Formula & Space group & Case & Method & Nearest-neighbor Gd-Se distance (charge state +1) [Å] & off-center displacement of Gd (charge state +1) [Å] \\
\hline
α-GeSe & Pnma & gadolinium substituting for germanium & DFT-HSE06 & 2.87 & 0.62 \\